one rhodium atom on free-standing monolayer 1H-MoSe2 with a vacancy of one molybdenum and all its six selenium neighbours
functional: HSE06+rVV10 on r2SCAN+rVV10 geometries
remark: the same calculation in r2SCAN+rVV10 missed its lab check; includes a lasting relaxation of the sheet; the empty opening is metastable
binding energy at the most stable site, relative to the free atom (positive = bound): 6.26 eV
energy of the lowest-energy site referenced to the adatom on the pristine sheet: -3.84 eV

Cu (Fm-3m), Ru-P pair (Ru on Cu's site and P on Cu's site), 108-site supercell, 4.43 Å apart, on lattice sites 4.37 Å apart, sharing 2 host neighbours
functional: PBEsol on rescaled r2SCAN geometries
remark: the same calculation in r2SCAN missed its lab check on indium's pairs in Cu and Ag
Eb (positive if bound): 0.060 eV

one Sr atom on free-standing monolayer h-BN with a six-atom hole (one ring)
functional: r2SCAN+rVV10
remark: this method missed its lab check
binding energy at the most stable site, relative to the free atom (positive = bound): 6.44 eV
E_f at the lowest-energy site (μ_Sr = bulk Sr): -4.46 eV
energy of the lowest-energy site referenced to the adatom on the pristine sheet: -6.21 eV

tetragonal CuAl2 (copper dialuminide) (I4/mcm), Ti_Al-H_i pair, θ phase structure, 96-site supercell, 1.87 Å apart, sharing 2 host neighbours, H beside 2 Al
functional: PBEsol on rescaled r2SCAN geometries
remark: not checked against measurements; the interaction reaches far, so further shells and periodic images may matter
Eb (positive if bound): 0.146 eV

single Co atom on freestanding monolayer h-BN with a divacancy
functional: HSE06+rVV10 on r2SCAN+rVV10 geometries
remark: the same calculation in r2SCAN+rVV10 missed its lab check
binding energy at the most stable site, relative to the free atom (positive = bound): 7.21 eV
relative energy of the permeation transition state (reference: isolated atom): -7.06 eV
energy of the lowest-energy site referenced to the adatom on the pristine sheet: -6.94 eV
energy of the penetration transition state referenced to the adatom on the pristine sheet: -6.80 eV

Mn (single atom) / free-standing pristine 1L 1T-SnS2
functional: RPBE on r2SCAN+rVV10 geometries
remark: the same calculation in r2SCAN+rVV10 missed its lab check
binding energy at the most stable site, relative to the free atom (positive = bound): 2.83 eV
relative energy of the permeation transition state (reference: isolated atom): -0.56 eV

GaS monolayer, free-standing, with one top-side S point vacancy and one Pt atom
functional: RPBE on r2SCAN+rVV10 geometries
remark: the same calculation in r2SCAN+rVV10 missed its lab check
binding energy at the most stable site, relative to the free atom (positive = bound): 6.02 eV
energy of the lowest-energy site referenced to the adatom on the pristine sheet: -3.47 eV

cubic Al (aluminum) (Fm-3m), Cu_Al-H_i pair, 108-site supercell
functional: PBEsol on rescaled r2SCAN geometries
remark: not checked against measurements; takes r2SCAN's k-mesh correction, which is too large for this functional
Eb of the most stable configuration found (Eb > 0 for attraction): 0.070 eV

one In adatom on free-standing monolayer 1H-MoS2 with a 21.8° pentagon-heptagon tilt boundary containing S-S bonds
functional: HSE06+rVV10 on r2SCAN+rVV10 geometries
remark: the same calculation in r2SCAN+rVV10 missed its lab check
binding energy at the most stable site, relative to the free atom (positive = bound): 2.76 eV
relative energy of the permeation transition state (reference: isolated atom): -0.77 eV
energy of the lowest-energy site referenced to the adatom on the pristine sheet: -1.27 eV
energy of the penetration transition state referenced to the adatom on the pristine sheet: 0.72 eV

single Pd atom on freestanding graphene containing a 21.8° tilt grain boundary composed of 5-7 rings
functional: rev-vdW-DF2 on r2SCAN+rVV10 geometries
remark: the same calculation in r2SCAN+rVV10 missed its lab check
binding energy at the most stable site, relative to the free atom (positive = bound): 1.55 eV
relative energy of the permeation transition state (reference: isolated atom): 4.84 eV
energy of the lowest-energy site referenced to the adatom on the pristine sheet: -0.25 eV
energy of the penetration transition state referenced to the adatom on the pristine sheet: 6.14 eV

one Cs atom on free-standing pristine monolayer h-BN
functional: rev-vdW-DF2 on r2SCAN+rVV10 geometries
remark: the same calculation in r2SCAN+rVV10 missed its lab check
binding energy at the most stable site, relative to the free atom (positive = bound): 0.30 eV
relative energy of the permeation transition state (reference: isolated atom): 12.86 eV

single Zr atom on freestanding monolayer h-BN with a divacancy
functional: HSE06+rVV10 on r2SCAN+rVV10 geometries
remark: the same calculation in r2SCAN+rVV10 missed its lab check
binding energy at the most stable site, relative to the free atom (positive = bound): 9.64 eV
energy of the lowest-energy site referenced to the adatom on the pristine sheet: -8.53 eV

single Ru atom on free-standing monolayer 1H-MoS2 with a single Mo vacancy
functional: RPBE on r2SCAN+rVV10 geometries
remark: the same calculation in r2SCAN+rVV10 missed its lab check
binding energy at the most stable site, relative to the free atom (positive = bound): 10.04 eV
relative energy of the permeation transition state (reference: isolated atom): -5.07 eV
energy of the lowest-energy site referenced to the adatom on the pristine sheet: -7.78 eV
energy of the penetration transition state referenced to the adatom on the pristine sheet: -2.81 eV

single K atom on freestanding pristine monolayer 1H-NbS2
functional: rev-vdW-DF2
remark: the same calculation in r2SCAN+rVV10 missed its lab check
binding energy at the most stable site, relative to the free atom (positive = bound): 3.57 eV
relative energy of the permeation transition state (reference: isolated atom): 3.94 eV
E_f at the lowest-energy site (μ_K = bulk K): -2.74 eV
E_f of the penetration transition state (μ_K = bulk K): 4.77 eV

one Zn atom on free-standing nanoporous graphene with a pore made by removing one carbon hexagon, its 6 rim atoms replaced by N
functional: rev-vdW-DF2 on r2SCAN+rVV10 geometries
remark: the same calculation in r2SCAN+rVV10 missed its lab check
binding energy at the most stable site, relative to the free atom (positive = bound): 1.33 eV
energy of the lowest-energy site referenced to the adatom on the pristine sheet: -1.20 eV

one Pt atom on free-standing monolayer 1T-ZrS2 with one S vacancy in the upper face
functional: RPBE on r2SCAN+rVV10 geometries
remark: the same calculation in r2SCAN+rVV10 missed its lab check
binding energy at the most stable site, relative to the free atom (positive = bound): 5.50 eV
relative energy of the permeation transition state (reference: isolated atom): -2.90 eV
energy of the lowest-energy site referenced to the adatom on the pristine sheet: -1.54 eV
energy of the penetration transition state referenced to the adatom on the pristine sheet: 1.06 eV

GaS monolayer, free-standing, with one top-side S point vacancy and one Ti atom
functional: HSE06+rVV10 on r2SCAN+rVV10 geometries
remark: the same calculation in r2SCAN+rVV10 missed its lab check; a lower state that displaces an atom of the sheet isn't counted
binding energy at the most stable site, relative to the free atom (positive = bound): 3.86 eV
energy of the lowest-energy site referenced to the adatom on the pristine sheet: -2.71 eV

one aluminum atom on free-standing monolayer 1H-WSe2 with a vacancy of one tungsten and all its six selenium neighbours
functional: HSE06+rVV10 on r2SCAN+rVV10 geometries
remark: the same calculation in r2SCAN+rVV10 missed its lab check; the empty opening is metastable
binding energy at the most stable site, relative to the free atom (positive = bound): 6.36 eV
energy of the lowest-energy site referenced to the adatom on the pristine sheet: -5.32 eV

Pt single atom on free-standing 1L h-BN with a four-atom vacancy cluster (one N plus three neighbours) whose 6 rim atoms are substituted by O
functional: rev-vdW-DF2 on r2SCAN+rVV10 geometries
remark: the same calculation in r2SCAN+rVV10 missed its lab check
binding energy at the most stable site, relative to the free atom (positive = bound): 1.10 eV
relative energy of the permeation transition state (reference: isolated atom): -0.31 eV
energy of the lowest-energy site referenced to the adatom on the pristine sheet: 0.69 eV
energy of the penetration transition state referenced to the adatom on the pristine sheet: 1.47 eV

cubic RuAl (ruthenium aluminide) (Pm-3m), complex formed by two interstitial oxygen atoms, CsCl type structure, 108-site supercell, 2.38 Å apart, sharing 1 host neighbour, each O beside 2 Al and 2 Ru
functional: RPBE on rescaled r2SCAN geometries
remark: not checked against measurements; the interaction reaches far, so further shells and periodic images may matter
Eb (positive if bound): -0.211 eV

individual Hf atom on a free-standing 1H-WS2 membrane with a defect cut from its upper face by removing one W and three S atoms bonded to it
functional: r2SCAN+rVV10
remark: this method missed its lab check
binding energy at the most stable site, relative to the free atom (positive = bound): 8.84 eV
E_f at the lowest-energy site (μ_Hf = bulk Hf): -2.15 eV
energy of the lowest-energy site referenced to the adatom on the pristine sheet: -6.67 eV

single Pt atom on freestanding pristine monolayer 1H-MoS2
functional: HSE06+rVV10 on r2SCAN+rVV10 geometries
remark: the same calculation in r2SCAN+rVV10 missed its lab check
binding energy at the most stable site, relative to the free atom (positive = bound): 2.88 eV
relative energy of the permeation transition state (reference: isolated atom): 1.31 eV

one manganese atom on a free-standing graphene sheet with a single carbon vacancy
functional: RPBE on r2SCAN+rVV10 geometries
remark: the same calculation in r2SCAN+rVV10 missed its lab check
binding energy at the most stable site, relative to the free atom (positive = bound): 5.48 eV
relative energy of the permeation transition state (reference: isolated atom): -2.62 eV
energy of the lowest-energy site referenced to the adatom on the pristine sheet: -5.72 eV
energy of the penetration transition state referenced to the adatom on the pristine sheet: -2.86 eV

one K atom on a free-standing trigonal-prismatic (1H) WS2 monolayer lacking one S atom in the upper face and the S atom directly beneath it
functional: RPBE on r2SCAN+rVV10 geometries
remark: the same calculation in r2SCAN+rVV10 missed its lab check
binding energy at the most stable site, relative to the free atom (positive = bound): 1.93 eV
relative energy of the permeation transition state (reference: isolated atom): 7.84 eV
energy of the lowest-energy site referenced to the adatom on the pristine sheet: -1.18 eV
energy of the penetration transition state referenced to the adatom on the pristine sheet: 8.58 eV